Simulation summary

Formula & Symmetry & Case & Functional & Remark & Result \\
\hline
c-silicon & - & C–N complex (C_i–N_Si), spin-polarized, total moment 0 μB at charge state +1 and 1 μB at charge state 0 & r2SCAN & the carrier changes its orbital on the way; such barriers missed their lab check, and real ones can be far lower & classical hole trapping barrier from configuration-coordinate potential energy curves, defect charge 0 before capture 0.00 eV; Marcus barrier height for hole trapping at the defect with charge 0 0.00 eV \\
amorphous SiO2 with 4.1 OH/nm² & - & band of the O-H stretch of weakly hydrogen-bonded OH bonded to Si (one mode per cell) at the reacting site before the step O-H* + O-Ru(EtCp)* → (O)2Ru* + EtCpH (earlier: Ru(EtCp)(dmpd) binds at O-H and loses dmpd as Hdmpd; dmpd = 2,4-dimethylpentadienyl), 1.5 nm² surface cell & rev-vdW-DF2 & not checked against measurements; one small patch, and a learned potential made the glass & IR intensity per cell with the field normal to the surface 1.1 km/mol \\
hydroxylated α-Al2O3(0001) surface with 15.3 bridging OH groups per nm² & - & O atom (in H2HfO2; bonded to H and Hf; one of 2 alike) of the adsorbed product of the step O-H* + O-Hf(OH)3* → (O)2Hf(OH)2* + H2O (earlier: HfCl4 binds at O-H and loses Cl as HCl, then H2O replaces the grafted group's Cl with OH, releasing HCl (three times)), θ = 0.73 nm⁻² & r2SCAN ΔSCF on r2SCAN+rVV10 geometries & not checked against measurements; the product may have lower forms & initial-state part of BE(O 1s) − BE(1s of O bonded to 2 H in H2O gas) -1.61 eV \\
m-hafnium dioxide & - & interstitial F atom (F_i), q = -1 & r2SCAN + T-matrix & not checked against measurements; the defect's scattering is probably a little low; a charged defect's resonance can depend on the cell's size; the host's anharmonic force constants fit less well than usual & ν_res, lowest resonant scattering frequency of phonons, sharp or broad, from phase shifts 4.8 THz \\
amorphous Ga2O3 & - & O atom (bonded to 3 Ga; 2.77 Å from the defect) at an O vacancy with one H 2.1 Å away (charge -1; as H on metal; the missing O was bonded to 3 Ga; the metals nearest to the vacant site are Ga at 1.4 Å, Ga at 1.6 Å, Ga at 2.2 Å, Ga at 3.2 Å and Ga at 3.6 Å) & LAK on r2SCAN geometries & such values missed their lab check; a learned potential made the glass; metals trap two of the electrons; the sign means little, as η is near 1 & ¹⁷O NMR quadrupolar coupling parameter C_Q -5.33 MHz \\
bare GaN(10-10) & - & intact adsorbed MeOH, coverage 1.01 per nm² & r2SCAN on r2SCAN+rVV10 geometries & at best metastable, as a reacted form is lower & vacuum level with the adsorbate relative to that of the adsorbate-free surface -0.90 eV \\
isolated Nb adatom at the B-type step (triangular microfacet) on Pt(111) & - & - & transition-state theory on r2SCAN+rVV10 with PBEsol's prefactor & this method missed its lab check on barriers; the adatom is metastable, as it's lower once it enters or rearranges the surface; the slab's magnetism may be an artefact & adatom jump rate per path on the terrace at 25 °C 1.2e+09 s⁻¹; adatom jump rate per path on the terrace at 100 °C 6.2e+09 s⁻¹; adatom jump rate per path on the terrace at 250 °C 4e+10 s⁻¹; adatom jump rate per path on the terrace at 400 °C 1.1e+11 s⁻¹ \\
a-Ga-Zn-O (cation ratio Ga:Zn = 2:1) & - & O atom (neighbours Ga at 1.90 Å (which has 4 O), Ga at 1.94 Å (4 O), Zn at 2.00 Å (4 O); 1.95 Å from the defect) at an O vacancy (charge +2; the missing O was bonded to 2 Ga and 1 Zn; nearest metals Zn at 1.8 Å, Ga at 2.1 Å, Ga at 2.6 Å, Zn at 3.0 Å and Ga at 3.3 Å) & r2SCAN with half a core hole & such values missed their lab check; a learned potential made the glass & defect-induced shift of the same atom's O K-edge onset 0.09 eV; centre-of-gravity shift of the O K-edge absorption spectrum with respect to the same atom in the defect-free cell 0.15 eV \\
atomic hydrogen adsorbed as a layer on Ir(100) & - & supercell area of 1.19 nm² & optB88-vdW//rev-vdW-DF2 & - & mean energy of formation per adsorbate from H2(g) at 15.9 per nm² -0.58 eV; mean energy of formation per adsorbate from H2(g) at 21.0 per nm² -0.50 eV; mean energy of formation per adsorbate from H2(g) at 23.5 per nm² -0.45 eV \\
surface reaction HCOOH(ads) → HCO(ads) + OH(ads) on C2H5-covered Ru(10-15) (5.9 C2H5 per nm²) & - & supercell area of 1.35 nm² & optB88-vdW//rev-vdW-DF2 & the same calculation in rev-vdW-DF2 missed its lab check on clean surfaces' barriers; the layer has a lower arrangement that the search missed; the barrier may be too high, as the path starts above the reactants' lowest state; the layer rearranges into a higher form than its reference, and a lower one may exist; the search may have missed a lower arrangement of the layer; any barrier to entering the layer is left out & apparent activation barrier, referenced to the gas-phase reactant 0.07 eV \\
B1 BaO with 2 substitutional Ca on the Ba sublattice per 16-formula-unit supercell & - & one quasi-random cell, stress-free, space group Fmmm & r2SCAN+rVV10 & not checked against measurements; its symmetry isn't settled & normalised weight w_O at the valence band edge 0.86; normalised weight w_Ba at the valence band edge 0.14; relative contribution of Ba orbitals to the CB edge 0.89; relative contribution of Ca orbitals to the CB edge 0.08 \\
monoclinic ZrO2 & P21/c & Ga on Zr's site next to interstitial F, charge -1, spin 1/2, about C1 symmetry, nucleus: F with 3 Zr at 2.15 to 2.68 Å and 3 O at 2.38 to 2.45 Å, part of the defect, 2.38 Å from the atom with the most spin & HSE06 & this charge is never the stable one & net unpaired spin inside the atomic Voronoi polyhedron 0.000 electrons; l = 1 component of the spin population in the atom's PAW sphere 0.001 electrons \\
the reaction CH3OH* → CH3* + OH* on Mo(321) precovered with 6.3 Br per nm² & - & 1.11 nm² cell & rev-vdW-DF2 & not checked against measurements & surface reaction energy ΔE, each adsorbate in its own cell -1.45 eV \\
gaseous TaF4(NiPr2) & - & name: (diisopropylamido)tetrafluorotantalum & ωB97M-V//ωB97X-D3(BJ) & - & Ta 5d character of the added electron's orbital in the geometry-optimised anion 74 %; F 2p character of the added electron's orbital in the geometry-optimised anion 13 %; portion of the geometry-optimised anion's extra-electron orbital falling outside the shells occupied in the free atoms 7 %; root-mean-square (RMS) radius of the orbital occupied by the extra electron in the geometry-optimized anion 1.5 Å \\
titanium substituted for nickel at the (111) twin boundary in MnP-structured NiSi & - & 0.88 solute atoms/nm² & RPBE & not checked against measurements & E_seg (best site, relative to the matching site in bulk NiSi, negative if bound) -1.31 eV \\
α-In2Se3 monolayer & - & at -4% biaxial strain, in a form with sixfold metals and the middle anion off-centre, on the polar form's lattice & r2SCAN & not checked against measurements & E − E_polar -46.45 meV per 5-atom cell \\
a-In-Zn-O (cation ratio In:Zn = 1:1) & - & O atom (bonded to 3 In and 1 Zn; 2.45 Å from the defect) at interstitial H (charge -1; as H on metal; nearest metals Zn at 1.6 Å, Zn at 1.7 Å, In at 3.3 Å, Zn at 3.5 Å and In at 3.6 Å) & LAK on r2SCAN geometries & such values missed their lab check; a learned potential made the glass; usually not the lowest form at this charge & ¹⁷O NMR quadrupolar coupling parameter C_Q 1.31 MHz \\
a-Ga-Zn-O (cation ratio Ga:Zn = 1:2) & - & O atom (of a hydroxyl; neighbours Zn at 1.94 Å (which has 4 O), Zn at 2.11 Å (4 O); H at 0.974 Å; 0.97 Å from the defect) at interstitial H (charge -1; as a hydroxyl; nearest metals Zn at 2.4 Å, Ga at 2.6 Å, Zn at 2.6 Å, Ga at 2.6 Å and Zn at 3.0 Å) & HSE06 ΔSCF on r2SCAN geometries & a learned potential made the glass; metals trap two of the electrons, and in HSE06 such forms are almost never as stable as charge +1; without the cell's charged background, about 0.2 eV higher per unit of positive charge & ΔBE(O 1s) relative to the O mean in the defect-free film 0.02 eV \\
HNMe2 adsorbed on a free monolayer of MoSe2 & - & coverage 0.66 per nm², intact & RPBE-D3//r2SCAN+rVV10 & not checked against measurements & adsorption energy (negative if bound) -0.39 eV \\
non-crystalline In–Ga–Zn oxide with [In]:[Ga]:[Zn] = 10:1:1 & - & O atom (bonded to 2 In and 1 Ga; 1.91 Å from the defect) at interstitial H (charge -1; as a hydroxyl; nearest metals In at 2.4 Å, In at 2.7 Å, In at 2.8 Å, Ga at 2.9 Å and In at 3.4 Å) & r2SCAN & such values missed their lab check; a learned potential made the glass; the structure isn't a minimum in HSE06; it may ionize in a larger cell; metals trap two of the electrons, and in HSE06 such forms are almost never as stable as charge +1; includes a lasting rearrangement of the glass & ¹⁷O NMR quadrupolar coupling parameter C_Q 5.33 MHz; quadrupolar asymmetry parameter ηQ 0.41 \\
Si dangling-bond defect with mixed Si2O back-bonding near the Si(001)-SiO2 interface (model 3) & - & 0.7 Å into the Si from interface 2, total charge 0, reaction: Si• + H2O → Si-OH + H & HSE06 + transition-state theory with a kT/h prefactor & one path at one site in one model; the bonds that change differ from those named; the released atom ends up bonded, not free; only one step of a longer route, starting from an intermediate; not checked against measurements & log10(k_rev/s⁻¹) with zero-point energy correction at 125 °C 2.9; log10(k_rev/s⁻¹) with zero-point energy correction at 400 °C 7.2 \\
a shorted capacitor of polar (Pca21) Hf0.5Zr0.5O2 (001) between RuAl(110) electrodes & - & 8 cation planes thick, ordered alloy, CsCl-type RuAl strained to fit the film, abrupt single-domain model, polarization counted from cubic fluorite, with 1/2 O removed for each outermost cation at its top interface, polarized away from the top interface & PBEsol with a finer k-mesh on r2SCAN+rVV10 geometries & the same calculation in HSE06 missed its lab check & n-type Schottky barrier with polarisation pointing away from the interface 1.22 eV; Schottky barrier for electrons ΦBn (P toward the contact) 1.55 eV; Φp (P pointing away from the interface) 2.84 eV; hole barrier Φh at the interface with positive bound polarization charge 2.50 eV \\
Si vacancy near the Si2N2O/Si(001) interface & - & z = 3.5 Å into Si, with z = 0 at interface 1 & HISS & one site in one model; shallow levels aren't counted; a nearby site is lower; a lower state of another sort isn't counted; a broken-symmetry spin state & q(EF = E_VBM), Si 1 e; stable defect charge at the n-type limit of the Si gap (EF = E_CBM) -1 e \\
gaseous TaCl4(NC4H8) & - & name: tetrachloro(pyrrolidino)tantalum & G0W0@ωB97X-D3(BJ)//ωB97X-D3(BJ) & not checked against measurements & vertical ionization energy from occupied level 19 (counted from the HOMO, degenerate levels as one) 17.4 eV; vertical ionization energy from occupied level 20 (counted from the HOMO, degenerate levels as one) 19.9 eV; vertical ionization energy from occupied level 21 (counted from the HOMO, degenerate levels as one) 20.3 eV; vertical ionization energy from occupied level 22 (counted from the HOMO, degenerate levels as one) 24.2 eV; vertical ionization energy from occupied level 23 (counted from the HOMO, degenerate levels as one) 24.2 eV; vertical ionization energy from occupied level 24 (counted from the HOMO, degenerate levels as one) 24.8 eV \\
β-Si3N4(0001) with 6.0 NH2 and 6.0 NH per nm² & - & etch step (*N)2(*NH)Si(CH3) + HF(g) → (*N)2(*NH)SiF + CH4(g) (HF replacing CH3), 1.50 nm² cell & r2SCAN+rVV10 & - & change in outward dipole moment per cell after the reaction step and removal of any gaseous product, relative to the surface before the step -0.18 e Å \\
InAlP2 (P-4m2) with C on 12.5% of the Al sites (1.4×10²¹ cm⁻³) & - & ordered alloy, periodic array of neutral dopants, at the undoped r2SCAN lattice, site symmetry m, no spin-orbit coupling & r2SCAN & not checked against measurements; another form is close in energy, and other methods may prefer it; one dopant per cell can't show mixed charge states & free-carrier-to-dopant ratio n_free/N_dop (carriers in host bands) 0.00 \\
titanium trialuminide & I4/mmm & free-standing [001] nanowire (d = 0.43 nm), D0₂₂ structure, 8 atoms per repeat, Al6Ti2 & RPBE on rescaled r2SCAN geometries & partly reconstructed from the ideal cut & Fermi-level DOS per atom 0.516 states/(eV atom) \\
a-InGaZnO4 & - & one Kr atom & transition-state theory on rev-vdW-DF2 on r2SCAN+rVV10 geometries & not checked against measurements; a learned potential made the glass; uncertain by an order of magnitude or more; a real film may be far more permeable; in some cells a lower path may be missing, or the gas only turns or shifts at the saddle, or one of the path's saddles is unconfirmed, so the barrier may be too low & log10 of the permeability coefficient in mol/(m·s·Pa) at infinite dilution and 25 °C, median over 5 simulation cells -99.1; log10 of the permeability coefficient in mol/(m·s·Pa) at infinite dilution and 200 °C, median over 5 simulation cells -67.8; log10 of the permeability coefficient in mol/(m·s·Pa) at infinite dilution and 400 °C, median over 5 simulation cells -52.0 \\
amorphous As2Se3 & - & one triplet O2 molecule, at one cell's bottleneck, centred 2.22 Å from the nearest atom of the undisturbed glass, closest contact O to As 2.83 Å & r2SCAN+rVV10 & not checked against measurements; a learned potential made the glass; the search can miss sites where the gas takes an electron or reacts; what the saddle joins is unconfirmed; one of the path's saddles is unconfirmed, so the barrier may be too low; the top is approximate, as no saddle converged & Ea for permeation (highest transition state on the easiest route through the glass vs. the free gas) 0.57 eV; Ea for diffusion (highest transition state on the easiest route through the glass vs. the most stable site) 0.77 eV; zero-point contribution to the permeation barrier 0.02 eV \\
non-crystalline In–Ga–Zn oxide with [In]:[Ga]:[Zn] = 3:1:2 & - & interstitial H (charge 0; as H on metal; nearest metals Zn at 1.7 Å, In at 2.6 Å, In at 2.7 Å, Zn at 3.0 Å and Ga at 3.0 Å) & HSE06 & not checked against measurements; a learned potential made the glass; the structure isn't a minimum in HSE06 & energy above the mean of the adjacent charge states, positive if this form is never stable, only the hydride counted at -1 2.36 eV \\
bond scission in Si2Cl6* giving SiCl2SiCl3* + Cl* on Si-terminated tetragonal MoSi2(112) after adsorption of an additional 16.9 Si atoms nm⁻² & - & supercell area of 1.24 nm² & harmonic transition-state theory on RPBE//rev-vdW-DF2 & the surface itself rearranges; the layer rearranges into a lower form than its reference; the layer has a lower arrangement that the search missed; counts from the reactant's rearranged layer; DFT didn't follow the whole path; may be too fast, as any rise to the separated fragments isn't counted; the reactant is unbound in this method, so this means little & log10 of the forward rate constant in s⁻¹ at 200 °C 5.0; log10 of the forward rate constant in s⁻¹ at 300 °C 6.2; log10 of the forward rate constant in s⁻¹ at 400 °C 7.1 \\
alpha-Ti & P63/mmc & Cr on Ti's site next to a vacancy of Ti, in the lowest form on its migration path & PBEsol & a rival form or path lies close; this method missed its lab check & Ω_rel -13.5 Å^3 \\